According to PBE, a (010)-oriented surface of TiMoAl6 [C2/m] (5.7 Å thick) has an average distance from each atom to its closest neighbor of 2.666 Å, a film thickness t from the outermost nuclear positions of 3.931 Å and a shortest interatomic contact of 2.586 Å. According to PBEsol, a (110)-oriented surface of Fe2RuPb [Fm-3m] (8.7 Å thick) has an average distance from each atom to its closest neighbor of 2.513 Å, a film thickness t from the outermost nuclear positions of 7.905 Å and a shortest interatomic contact of 2.399 Å. At the PBE+D3(BJ) level, a free-standing 2D crystal of ordered InSe0.5S0.5 [P3m1] (1 layer thick) shows an average distance from each atom to its closest neighbor of 2.594 Å, a geometric thickness (center to center of the outermost atoms) of 5.284 Å and a cell length a of 3.936 Å. At the PBE level, a thin (010)-oriented layer of Ca2AgSi (~8 Å thick, indexed on the ordered crystal's axes, outermost Ag replaced by Au) shows an average distance from each atom to its closest neighbor of 2.794 Å, a geometric thickness (center to center of the outermost atoms) of 5.970 Å and a shortest interatomic distance between a substituted site and the remainder of the film of 2.434 Å. According to PBE, the (110) surface of zircon-type ScPO4 [I41/amd] (4.7 Å film) has an average distance from each atom to its closest neighbor of 1.652 Å, a film thickness t from the outermost nuclear positions of 4.211 Å and a shortest interatomic contact of 1.543 Å. At the PBEsol level, a (11-20)-oriented surface of lithium bismuthate [R-3c] (8.1 Å thick) shows an average distance from each atom to its closest neighbor of 1.961 Å, a film thickness t from the outermost nuclear positions of 7.367 Å and a shortest interatomic contact of 1.844 Å. According to PBEsol, the (101) surface of CsMn2P2 [I4/mmm] (7.3 Å film) has an average distance from each atom to its closest neighbor of 2.478 Å, a film thickness t from the outermost nuclear positions of 6.005 Å and a shortest interatomic contact of 2.192 Å. At the LDA level, a (100) film of GeTe (about 12 Å thick, with Cd for the outermost Ge) shows an average distance from each atom to its closest neighbor of 2.854 Å, a geometric thickness (center to center of the outermost atoms) of 9.166 Å and a shortest interatomic distance between a substituted site and the remainder of the film of 2.846 Å. According to PBEsol, the (010) surface of Ga2AlP2As [Cm] (3.9 Å film) has an average distance from each atom to its closest neighbor of 2.312 Å, a film thickness t from the outermost nuclear positions of 2.644 Å and a shortest interatomic contact of 2.283 Å. According to PBE, a (110)-oriented surface of TiNbSi4 [F222] (8.3 Å thick) has an average distance from each atom to its closest neighbor of 2.513 Å, a film thickness t from the outermost nuclear positions of 7.739 Å and a shortest interatomic contact of 2.452 Å. At the PBE level, a (0001)-oriented surface of gallium monophosphide [R-3m] (19.3 Å thick) shows an average distance from each atom to its closest neighbor of 2.325 Å, a film thickness t from the outermost nuclear positions of 16.93 Å and a shortest interatomic contact of 2.227 Å. At the PBE level, a (100)-oriented surface of ordered Ga0.5Al0.5N [Pmn21] (6.3 Å thick) shows an average distance from each atom to its closest neighbor of 1.850 Å, a film thickness t from the outermost nuclear positions of 4.849 Å and a shortest interatomic contact of 1.796 Å. At the PBEsol level, a (010)-oriented surface of germanium(IV) selenide [Fdd2] (15.7 Å thick) shows an average distance from each atom to its closest neighbor of 2.381 Å, a film thickness t from the outermost nuclear positions of 14.65 Å and a shortest interatomic contact of 2.363 Å. According to PBE, a (010)-oriented surface of ordered Sc0.75In0.25N [C2/m] (6.5 Å thick) has an average distance from each atom to its closest neighbor of 2.094 Å, a film thickness t from the outermost nuclear positions of 4.831 Å and a shortest interatomic contact of 2.046 Å. At the rev-vdW-DF2 level, a sheet of ZnCl2 [R-3m] (2 layers) shows an average distance from each atom to its closest neighbor of 2.473 Å, a geometric thickness (center to center of the outermost atoms) of 8.623 Å and an avg. interlayer spacing of 5.864 Å. According to PBEsol, the (11-20) surface of MnFePtNi [R3m] (5.3 Å film) (remark: not the ground state) has an average distance from each atom to its closest neighbor of 2.434 Å, a film thickness t from the outermost nuclear positions of 4.284 Å and a shortest interatomic contact of 2.336 Å. At the PBE level, a (001)-oriented surface of rutile ruthenia (4.7 Å thick) shows an average distance from each atom to its closest neighbor of 1.880 Å, a film thickness t from the outermost nuclear positions of 2.984 Å and a shortest interatomic contact of 1.856 Å. At the PBE level, a (110) film of Nb (about 12 Å thick, with Fe for the outermost Nb) shows an average distance from each atom to its closest neighbor of 2.594 Å, a geometric thickness (center to center of the outermost atoms) of 8.546 Å and a shortest interatomic distance between a substituted site and the remainder of the film of 2.527 Å. According to PBEsol, the (001) surface of Ta2CrSi6 [C222] (6.5 Å film) (remark: doubtful) has an average distance from each atom to its closest neighbor of 2.498 Å, a film thickness t from the outermost nuclear positions of 4.268 Å and a shortest interatomic contact of 2.483 Å. At the PBE level, a (001)-oriented surface of Nb4AlTe8 [F-43m] (11.2 Å thick) shows an average distance from each atom to its closest neighbor of 2.701 Å, a film thickness t from the outermost nuclear positions of 8.819 Å and a shortest interatomic contact of 2.649 Å. At the PBE level, a (100)-oriented surface of D023-ZrGa3 (6.0 Å thick) shows an average distance from each atom to its closest neighbor of 2.740 Å, a film thickness t from the outermost nuclear positions of 4.505 Å and a shortest interatomic contact of 2.660 Å. At the PBEsol level, the (110) surface of B2 NiMn [Pm-3m] (12.2 Å film) shows an average distance from each atom to its closest neighbor of 2.449 Å, a film thickness t from the outermost nuclear positions of 10.28 Å and a shortest interatomic contact of 2.374 Å. According to PBE, the (11-20) surface of Ir2Pd2GeSi [P3m1] (6.2 Å film) has an average distance from each atom to its closest neighbor of 2.434 Å, a film thickness t from the outermost nuclear positions of 4.343 Å and a shortest interatomic contact of 2.349 Å. At the PBE level, a (10-10)-oriented surface of ordered Zr0.5Ti0.5N [R-3m] (3.6 Å thick) shows an average distance from each atom to its closest neighbor of 2.045 Å, a film thickness t from the outermost nuclear positions of 4.043 Å and a shortest interatomic contact of 1.944 Å.